compound	symmetry	system	theory	result
O₂SbSm₂	I4/mmm	-	HSE	calculated band gap 0.0 eV
Ti6CO2	P-31m	-	MACE-MPA-0 (machine-learned potential)	bulk modulus 207 GPa
CoFeGe₄Mn₂Y₂	C222	-	LAK	net moment 1.1 μB per atom
SrCaMgPAs	Cmc21	at 0.5 GPa	r²SCAN	volume 26 Å³ per atom